{"formula": "SOCl2 adsorption on Si(100)-2×1 with a single Cl on each atom of every dimer", "case": "molecular adsorption, coverage 0.85 nm⁻²", "xc": "r²SCAN+rVV10", "remark": "not checked against measurements; at best metastable, as a reacted form is lower in r2SCAN+rVV10", "E_ad (negative values indicate attraction to the surface) [eV]": -0.30}
{"formula": "non-polar orthorhombic (Pbcn) HfO2 with uncompensated vacancies on 3.12% of the O sites", "case": "clamped to the polar phase's (001) plane at 0% biaxial strain, in its own lowest orientation, Hf32O62 cell", "xc": "LDA", "remark": "not checked against measurements", "total energy relative to the ferroelectric orthorhombic (Pca2_1) film [meV per formula unit]": 160.4}
{"formula": "thermal ALD of molybdenum on Mo(110) with Mo(C6H6)(CO)3 as the precursor and 1,3-cyclohexadiene as the co-reactant", "case": "doses: 10 Pa for 2 s then 100 Pa for 10 s, with 5 s purges, chd: 1,3-cyclohexadiene", "xc": "a mean-field microkinetic model on rev-vdW-DF2 (worse than guessing on published processes)", "remark": "this model missed its lab check; the model has no sink for the precursor's carbon, so any that stays limits growth; no growth of Mo, with solid MoC favoured; that may be false, as this functional puts deposition too far uphill; the lack of growth may be false, as a ligand can't leave in the model", "net Mo GPC at 100 °C [atoms/nm²]": 0.00}
{"formula": "low-density a-InGaZnO4 (ρ = 5.24 g/cm³)", "case": "O atom (bonded to 1 In, 1 Ga and 1 Zn at 1.83 to 2.05 Å) (the lower in coupling of 2 such), non-defective cell, melt-quench realization 7", "xc": "r²SCAN", "remark": "such values missed their lab check; a learned potential made the glass", "C_Q (e²qQ/h) of ¹⁷O [MHz]": -5.37, "EFG asymmetry parameter η": 0.83}
{"formula": "OH-terminated amorphous HfO2 (6.7 OH nm⁻²)", "case": "reaction OH* + SiMe3(NHSiMe3) → hmds* + H2O (SiMe3(NHSiMe3) = hexamethyldisilazane), 1.19 nm² surface unit cell, gas-phase pressure of 10 Pa", "xc": "transition-state theory on HSE06-D3(BJ)//r²SCAN+rVV10", "remark": "r2SCAN+rVV10 missed its lab check on sticking probabilities; one patch of a glass that a learned potential made; with estimated vibrations", "log10 of the first-order rate constant for reaction of the adsorbed species, in s⁻¹, at 250 °C": 0.6}
{"formula": "amorphous SiO2 with a surface OH density of 4.1 nm⁻²", "case": "N atom (in C8H20HfN2; bonded to 2 C and Hf; one of 2 alike) of the adsorbed product of the step O-H* + O-Hf(NEt2)3* → (O)2Hf(NEt2)2* + HNEt2 (earlier: Hf(NEt2)4 binds at O-H and loses NEt2 as HNEt2), surface coverage 0.69 nm⁻²", "xc": "PBEsol ΔSCF on r²SCAN+rVV10 geometries", "remark": "not checked against measurements; one small patch, and a learned potential made the glass; the surface is metastable, as it has a lower form; the product may have lower forms", "core-level N 1s binding-energy shift (relative to N bonded to 2 C and Hf in gaseous Hf(NEt2)4) [eV]": 0.21}
{"formula": "RuAl growth by thermal ALD on aluminum-terminated RuAl(100) from RuO4, then the aluminum precursor Al(N(CH3)2)3 and finally H2", "case": "doses: 10 Pa for 2 s then 100 Pa for 10 s then 100 Pa for 10 s, with 5 s purges", "xc": "a mean-field microkinetic model on optB88-vdW//rev-vdW-DF2 (worse than guessing on published processes)", "remark": "this model missed its lab check; saturation is unsure, as dense layers rebuild the surface; no growth of RuAl, with solid Al2O3 favoured; that may be false, as this functional puts deposition too far uphill; not yet steady", "net Al GPC at 100 °C [atoms/nm²]": 0.00, "net Ru GPC at 100 °C [atoms/nm²]": 0.011}
{"formula": "H interstitial in an amorphous In-Ga mixed oxide (In:Ga = 1:5 by moles of metal)", "case": "180-atom model no. 3", "xc": "DD-PBE0", "remark": "a learned potential made the glass; the activation energy is too high, to judge by measurements; the highest saddle's energy is only estimated", "long-range migration barrier from the lowest-energy site, charge state +1 [eV]": 1.80}
{"formula": "CuCl2(001)", "case": "reaction Cu* + Cl* + H2(g) → CuH* + HCl(g) at a top Cu atom (originally bonded to 4 Cl), 1.67 nm² cell", "xc": "rev-vdW-DF2//r²SCAN+rVV10", "remark": "not checked against measurements; a lower magnetic state may exist; a state may be metastable; its electronic state is in doubt", "reaction energy ΔE for taking up the ligand [eV]": 0.53}
{"formula": "gaseous IrI3", "case": "name: iridium triiodide", "xc": "PBE0-D3(BJ)//ωB97X-D3(BJ)", "remark": "not checked against measurements; includes a large, rough spin-orbit shift; a ground state's spin is unsure", "IE_v [eV]": 8.12}
{"formula": "Cu", "sg": "Fm-3m", "case": "free-standing 1.79 nm thick (100) film, 10 atomic layers", "xc": "r²SCAN", "relaxed interlayer distance between layers 1 and 2 from the top [Å]": 1.745, "relaxed interlayer distance between layers 2 and 3 from the top [Å]": 1.800, "relaxed interlayer distance between layers 3 and 4 from the top [Å]": 1.797}
{"formula": "pair of neutral Al and Ca atoms in vacuum", "case": "lowest potential curve found, separated-atom asymptote set to zero", "xc": "scalar-relativistic PBE0", "remark": "not checked against measurements", "interaction energy at a separation of 1 Å [eV]": 79.27, "interaction energy at a separation of 1.1 Å [eV]": 53.64, "interaction energy at a separation of 1.2 Å [eV]": 36.07, "interaction energy at a separation of 1.3 Å [eV]": 24.62, "interaction energy at a separation of 1.4 Å [eV]": 17.19, "interaction energy at a separation of 1.5 Å [eV]": 12.30}
{"formula": "Mg-doped polar orthorhombic HfO2 (Pca2₁) with Mg on 3.12% of cation sites and charge-compensating vacancies on 1.56% of O sites", "case": "film orientation (111), biaxial strain +1%, one Hf31MgO63 SQS, switching path: uniform, polar ↔ spacer layer swap", "xc": "LDA", "remark": "not checked against measurements", "E_reversed − E_initial (dopants fixed in place) [meV per formula unit]": 17.1, "P_s = ΔP/2 along the c axis [μC cm⁻²]": 51.5}
{"formula": "rutile TiO2", "sg": "P42/mnm", "case": "vacant O site, charge +1, spin 1/2, about Cs symmetry, nucleus: Ti with 5 O at 1.75 to 1.98 Å, 2.84 Å from the atom with the most spin", "xc": "PBEsol on HSE06 geometries", "remark": "the defect's images may have set the spin's place; its structure isn't quite that of the measured centre", "N↑ − N↓ in the atom's Voronoi cell [electrons]": 0.071}
{"formula": "reaction NbHCp2* → NbCp2* + H* on Si-terminated NbSi2(10-12)", "xc": "rev-vdW-DF2", "remark": "the surface itself rearranges; the barrier may be far too high, as the path may not begin at the reactant's lowest pose", "length of the breaking Nb-H bond in the transition state [Å]": 2.29, "absolute value of the transition-state imaginary frequency, frozen slab [cm-1]": 596, "net Bader charge of the adsorbate at the transition state [e]": -0.21, "zero-point energy correction to the forward activation energy [eV]": -0.08}
{"formula": "clean α-Al2O3(0001) surface", "case": "etch step *OH + *OH → *O + H2O(g) (H2O forming from OH and a neighbouring OH; once the site has reacted with 2 HCl), periodic surface cell, 1.37 nm² in area", "xc": "r²SCAN+rVV10", "remark": "not checked against measurements; other bonds change too; the initial surface may have a lower form", "reaction energy to separated products at the most favourable site found [eV]": 2.81}
{"formula": "the product complex of the gas-phase ligand exchange MoO2F2 + AlH3 → MoH(O)2F + AlH2F", "case": "singlet", "xc": "PBE0-D3(BJ)//ωB97X-D3(BJ)", "remark": "not checked against measurements", "298 K enthalpy referenced to the isolated reactants [kJ mol⁻¹]": -218.1}
{"formula": "Cu interstitial in a-CaMgSi2O6", "case": "in the +1 charge state, mean over the most stable site of each cell", "xc": "r²SCAN", "remark": "a learned potential made the glass", "electrons lost by Cu according to Bader charge analysis [e]": 0.62, "total magnetisation [Bohr magnetons]": 0}
{"formula": "TiN(100) (clean surface)", "case": "reaction MoF6 → MoF5* + F*, 1.16 nm² of surface per supercell", "xc": "r²SCAN+rVV10", "remark": "this method missed its lab check on barriers; a structure isn't fully relaxed; the path was followed in a higher electronic state", "energy barrier with respect to the adsorbed state [eV]": 0.38, "transition-state energy relative to the separated reactants [eV]": -4.57}
{"formula": "a-InGaZnO (In:Ga:Zn = 4:1:1)", "case": "Zn atom (bonded to 5 O; to 4 O without the defect; 3.31 Å from the defect) at an O vacancy (charge +2; the missing O was bonded to 2 In and 2 Ga; nearest metals Ga at 2.2 Å, In at 2.3 Å, In at 2.5 Å, Ga at 2.8 Å and Zn at 3.3 Å)", "xc": "r²SCAN", "remark": "not checked against measurements; a learned potential made the glass; includes a lasting rearrangement of the glass; without the cell's charged background, about 0.2 eV higher per unit of positive charge; with the core hole its sign may differ", "Zn 1s XPS binding energy shift (initial-state approximation) referenced to the mean of all Zn sites in the defect-free film [eV]": 0.32, "initial-state Zn 1s core-level binding energy shift relative to the same atom in the defect-free structure [eV]": -0.08}
{"formula": "InAs:Te (F-43m, N_Te = 6.6×10²⁰ cm⁻³, 3.7% of As sites)", "case": "neutral dopant repeated periodically, cell clamped at the dopant-free r2SCAN+rVV10 lattice, SO coupling ignored", "xc": "r²SCAN", "remark": "the same calculation in HSE06 missed its lab check", "calculated band-gap change ΔE_g for jellium electron doping of the pure host to the same carrier concentration [eV]": -0.009}
{"formula": "In-terminated InP(001) capped with HfO2", "case": "mean line of the regular P atoms inside the InP in a stack", "xc": "PBEsol on HSE06 geometries", "remark": "one small model of the interface", "standard deviation of the site-resolved initial-state P 2p XPS shifts [eV]": 0.04}
{"formula": "regular Si-Si bond near the SiO2/Si(001) interface (model 2)", "case": "1.9 Å into the Si from interface 1, total charge 0, reaction: Si-Si + H2 → Si-H + H-Si", "xc": "HSE06", "remark": "one path at one site in one model; not checked against measurements", "forward activation energy [eV]": 1.88, "barrier height for the reverse reaction [eV]": 2.01, "ΔE_rxn [eV]": -0.13}
{"formula": "pristine AlN (10-10) facet", "case": "surface Al atom (bonded to 3 N; 0.2 Å below the surface's top heavy atom; one of 6 alike)", "xc": "r²SCAN on r²SCAN+rVV10 geometries", "ground-state q_Bader(Al) [e]": 2.33, "QTAIM charge of Al in the presence of the core hole, including the hole's charge [e]": 2.50}